First-principles data

Compound & Symmetry & System & Functional & Remark & Result \\
\hline
an isolated pair of neutral Sr and Cs atoms & - & lowest electronic state found, spin-unrestricted & scalar-relativistic r2SCAN & - & net number of unpaired spins (0.8 Å apart) 1; net number of unpaired spins (0.9 Å apart) 1; net number of unpaired spins (1 Å apart) 1; net number of unpaired spins (1.1 Å apart) 1; net number of unpaired spins (1.2 Å apart) 1; net number of unpaired spins (1.3 Å apart) 1 \\
β-Si₃N₄(0001) slab capped with 6.0 OH/nm² and 6.0 NH/nm² & - & etch step (*N)2(*NH)Si(OH) + H2O(g) → (*N)(*NH)Si(OH)2 + *NH (H2O breaking the Si-N back bond (to *N)), 1.50 nm² cell & r2SCAN+rVV10 & the surface is metastable, as it has a lower form & zero-point correction to the activation barrier (from the adsorbed state) -0.06 eV; zero-point correction to the transition-state energy (relative to the separated reactants) 0.03 eV; zero-point correction to the adsorption energy before reaction 0.1 eV; zero-point correction to the reaction energy (from the separated reactants to the product) 0.12 eV \\
TiAl3 & I4/mmm & N migration by the interstitial mechanism, in the fastest direction, within the (001) plane, under 1 bar each of NH3 and H2, as if the solution stayed dilute and no compound formed & r2SCAN+rVV10 + harmonic transition-state theory on rescaled r2SCAN geometries and vibrations & not checked against measurements; beyond the dilute limit, so only a formal value & log10 of the permeability in atoms/(m s) (100 °C) 8.6; log10 of the permeability in atoms/(m s) (400 °C) 15.3; log10 of the permeability in atoms/(m s) (800 °C) 18.7 \\
gas-phase ion-pair formation e⁻ + NMe2Pr → CH3NCH2CH2CH3⁺ (rearranged) + CH3⁻ + e⁻ & - & parent molecule: N,N-dimethylpropylamine & ωB97M-V//ωB97X-D3(BJ) & not checked against measurements & thermochemical threshold energy at 0 K 8.28 eV \\
α-quartz SiO2 & P3221 & C on Si's site next to interstitial O, charge +1, spin 1/2, about C1 symmetry, nucleus: Si with 4 O at 1.61 to 1.62 Å, 3.75 Å from the atom with the most spin & PBEsol on HSE06 geometries & - & net spin on the atom (in its Voronoi cell) 0.000 electrons \\
the aqueous cleavage of the Si-Cl bond of SiCl3-Cl by OH⁻ & - & 3 further explicit waters, etchant at 1 mol/L, associative path & r2SCAN-D4/SMD//B3LYP-D4 & this method missed its lab check & Gibbs energy of the reactant complex relative to the separated reactants (25 °C) 31.9 kJ/mol; Gibbs energy of the first transition state relative to the separated reactants (Si-O forms and H transfer, 25 °C) 51.9 kJ/mol; Gibbs energy of the intermediate relative to the separated reactants (adduct, 25 °C) -89.0 kJ/mol; Gibbs energy of the second transition state relative to the separated reactants (Si-Cl breaks, 25 °C) -85.4 kJ/mol; Gibbs energy of the product complex relative to the separated reactants (25 °C) -127.8 kJ/mol \\
diffusion of the Ru self-interstitial along the coincidence interface of RuAl(110) with Ta-terminated WC-type TaN(0001) & - & matched at 6:10 surface cells, rotated by 24.7°, TaN strained by 1.6% and -0.5% & DFT (PBEsol) & the same calculation in r2SCAN missed its lab check; an idealized interface & segregation energy from the same defect in bulk RuAl (negative if bound) -1.77 eV \\
reaction Ru(cymene)(chd)* → Ru(cyclo[C(CH(CH3)2)CHCHC(CH2)CHCH])(chd)* + H* on Ru(0001) precovered with 0.6 cymene per nm² & - & 1.59 nm² cell, chd: 1,3-cyclohexadiene, cymene: p-cymene & rev-vdW-DF2 & this method missed its lab check on clean surfaces' barriers; any barrier to entering the layer is left out & energy of the transition state relative to the gas-phase reactant -1.06 eV \\
one Sb atom on free-standing monolayer 1T-PtS2 with two S vacancies, one in each face and as close as they can be & - & at the transition state for passing through & r2SCAN+rVV10 & - & distance from the sheet's mid-plane 0.25 Å; Bader charge of Sb 1.07 e; Hirshfeld moment of Sb 0.01 μB; net spin moment 1 μB; shortest Sb-Pt distance 2.44 Å; shortest Sb-S distance 2.47 Å \\
GB diffusion of Ta in fcc Cu, Σ9 (221)[11̄0] symmetric tilt boundary & - & - & DFT (PBEsol) & the same calculation in r2SCAN missed its lab check & activation energy including any defect formation (along [1-10]) 1.24 eV; activation energy including any defect formation (along [11-4]) 1.44 eV \\
a free-standing (110) film of 8 cation layers cut from polar orthorhombic (Pca21) HfO2 & - & polar axis c, with 3 × (O added as a peroxide) on each face per 36 Å² cell & r2SCAN+rVV10 & not checked against measurements; the k-mesh can miss a band edge & ionisation energy (face with the higher vacuum level) 7.24 eV; ionisation energy (face with the lower vacuum level) 6.79 eV; electron affinity (face with the higher vacuum level) 4.31 eV; electron affinity (face with the lower vacuum level) 3.86 eV; calculated band gap (counting any surface states) 2.93 eV \\
amorphous SiOCN network in which 11% of the atoms are hydrogen (simulation cell Si₄₀O₄₀N₁₈C₁₀H₁₄) & - & one NO molecule, at one cell's lowest site, centred 2.69 Å from the nearest atom of the undisturbed glass, closest contact N to H 2.44 Å & r2SCAN+rVV10 & not checked against measurements; the glass is a bond-switching model; the search can miss sites where the gas takes an electron or reacts & solution energy (from the free gas, negative if bound) -0.38 eV; zero-point correction to the solution energy 0.02 eV \\
polar orthorhombic (Pca21) Hf0.5Zr0.5O2 with Gd on 6.25% of the cation sites and compensating vacancies on 1.56% of the O sites & - & (001) film at -1% biaxial strain, one quasi-random Hf15Zr15Gd2O63 cell, uniform polarization reversal with oxygen crossing the cation planes, through Pbcm & r2SCAN+rVV10 & 4f levels left out & volume per cation site (at the transition state) 33.00 Å³; calculated band gap (at the transition state) 3.88 eV \\
amorphous In-Ga-Zn oxide (In:Ga:Zn = 1:2:1) & - & Ga atom (bonded to 4 O; 3.90 Å from the defect) at an O vacancy (charge +2; the missing O was bonded to 2 Ga and 1 Zn; nearest metals Zn at 2.2 Å, Ga at 2.3 Å, Ga at 2.3 Å, Ga at 3.0 Å and Ga at 3.2 Å) & LAK on r2SCAN geometries & such values missed their lab check; a learned potential made the glass & quadrupole coupling C_Q of ⁷¹Ga 20.2 MHz \\
amorphous GaZnO_x (Ga/Zn = 1/1) & - & Zn atom (bonded to 4 O; 2.75 Å from the defect) at interstitial H (charge +1; as a hydroxyl; nearest metals Ga at 2.4 Å, Ga at 2.5 Å, Ga at 2.5 Å, Zn at 2.6 Å and Zn at 2.7 Å) & r2SCAN meta-GGA & such values missed their lab check; a learned potential made the glass & quadrupole coupling C_Q of ⁶⁷Zn -10.9 MHz; field-gradient asymmetry η 0.71 \\
amorphous InZnO_x (In/Zn = 1/3) & - & O atom (bonded to 2 In and 2 Zn; 3.57 Å from the defect) at interstitial H (charge +1; as a hydroxyl; nearest metals Zn at 2.5 Å, In at 2.6 Å, Zn at 2.6 Å, Zn at 2.6 Å and Zn at 2.6 Å) & LAK on r2SCAN geometries & such values missed their lab check; a learned potential made the glass; the sign means little, as η is near 1 & quadrupole coupling C_Q of ¹⁷O -1.50 MHz \\